- InCaClBr2 (#63): PBEsol minimum optical phonon frequency ω_min at the Γ point (imaginary modes negative) 33.75 cm-1
- Pt3Fe2 (#43): PBEsol minimum optical phonon frequency ω_min at the Γ point (imaginary modes negative) 39.22 cm-1
- CuIn4 (P4/nbm): PBEsol minimum optical phonon frequency ω_min at the Γ point (imaginary modes negative) 43.83 cm-1
- CoPdNi2 (P4/mmm): PET-OMat-S (machine-learned potential) minimum optical phonon frequency ω_min at the Γ point (imaginary modes negative) 116.4 cm-1
- Zn3Hf2 (#63): PBEsol minimum optical phonon frequency ω_min at the Γ point (imaginary modes negative) 58.59 cm-1
- V3HfC4 (#166): MACE-MPA-0 (machine-learned potential) minimum optical phonon frequency ω_min at the Γ point (imaginary modes negative) 129.3 cm-1
- Zn4CdS5 (#44): PET-OMAD-S (machine-learned potential) minimum optical phonon frequency ω_min at the Γ point (imaginary modes negative) 53.54 cm-1
- Zn3Cd3S4Se2 (#5): PBEsol minimum optical phonon frequency ω_min at the Γ point (imaginary modes negative) 55.55 cm-1
- CsClF6 (#148): PBEsol minimum optical phonon frequency ω_min at the Γ point (imaginary modes negative) 36.89 cm-1
- Rb2NbO3F (I4mm): SevenNet-0 (machine-learned potential) minimum optical phonon frequency ω_min at the Γ point (imaginary modes negative) -113.5 cm-1
- VTi3C3N (R3m): PBEsol minimum optical phonon frequency ω_min at the Γ point (imaginary modes negative) 165.0 cm-1
- WTaSe4 (#51): rVV10 minimum optical phonon frequency ω_min at the Γ point (imaginary modes negative) 17.69 cm-1
- InGeTe (#166): MACE-MPA-0+D3(BJ) (machine-learned potential) minimum optical phonon frequency ω_min at the Γ point (imaginary modes negative) 25.67 cm-1
- Mn3V2Ta (#123): PBEsol minimum optical phonon frequency ω_min at the Γ point (imaginary modes negative) 101.7 cm-1
- BaAu2GaSi (P4/nmm): MACE-MPA-0 (machine-learned potential) minimum optical phonon frequency ω_min at the Γ point (imaginary modes negative) 28.86 cm-1
- PtY3Mg3Si2 (#189): PET-OMat-S (machine-learned potential) minimum optical phonon frequency ω_min at the Γ point (imaginary modes negative) 101.5 cm-1
- CoV2BaO8 (#147): PBEsol (remark: doubtful) minimum optical phonon frequency ω_min at the Γ point (imaginary modes negative) 75.72 cm-1
- Sc6Mg2O (#225): MACE-MPA-0 (machine-learned potential) minimum optical phonon frequency ω_min at the Γ point (imaginary modes negative) 73.73 cm-1
- CuRh5Fe4 (#123): PET-OMat-S (machine-learned potential) minimum optical phonon frequency ω_min at the Γ point (imaginary modes negative) 71.42 cm-1
- NbLaPO (#129): SevenNet-l3i5 (machine-learned potential) minimum optical phonon frequency ω_min at the Γ point (imaginary modes negative) 51.08 cm-1
- Cs2SCl4Br2 (#139): PBEsol minimum optical phonon frequency ω_min at the Γ point (imaginary modes negative) 43.66 cm-1, relative permittivity εr (electronic contribution, averaged over directions) 3.944, static refractive index n(0) averaged over directions 1.986, birefringence Δn (ne − no) 0.123
- BiCuBaTe3 (#11): PET-OMat-S+D3(BJ) (machine-learned potential) minimum optical phonon frequency ω_min at the Γ point (imaginary modes negative) 29.63 cm-1
- Cd2BaCs2O4 (#12): PBEsol minimum optical phonon frequency ω_min at the Γ point (imaginary modes negative) 44.09 cm-1
- PtY2Si (#11): PET-OMAD-S (machine-learned potential) minimum optical phonon frequency ω_min at the Γ point (imaginary modes negative) 68.14 cm-1
- Al3NiIr2Y3 (#189): MACE-MPA-0 (machine-learned potential) minimum optical phonon frequency ω_min at the Γ point (imaginary modes negative) 69.19 cm-1
- Cu8AuNi2 (#12): EAM (force field) minimum optical phonon frequency ω_min at the Γ point (imaginary modes negative) 88.99 cm-1
- Al3Sc5 (#139): PBEsol minimum optical phonon frequency ω_min at the Γ point (imaginary modes negative) 134.9 cm-1
- Ir2Ti2Mg (#127): PBEsol minimum optical phonon frequency ω_min at the Γ point (imaginary modes negative) 57.72 cm-1
- Ag2AuSr (#160): PET-OMat-S (machine-learned potential) minimum optical phonon frequency ω_min at the Γ point (imaginary modes negative) 45.16 cm-1
- InZn2La4 (#166): PBEsol minimum optical phonon frequency ω_min at the Γ point (imaginary modes negative) 28.18 cm-1
- Mo2W3V3 (#71): PBEsol minimum optical phonon frequency ω_min at the Γ point (imaginary modes negative) 100.1 cm-1
- Al2Ag2SSe3 (#5): PBEsol minimum optical phonon frequency ω_min at the Γ point (imaginary modes negative) 23.43 cm-1